First-principles data

Ag-Al compound AgAl3 (#59) | r²SCAN | average DOS within approximately ±0.2 eV of the Fermi level 0.271 states/eV per atom
CaWO4 (I41/a), -1% uniaxial strain along [001] | r²SCAN | ΔE vs. the undeformed cell 0.473 meV/atom | longitudinal stress in uniaxial tension (+) or compression (−) -1.175 GPa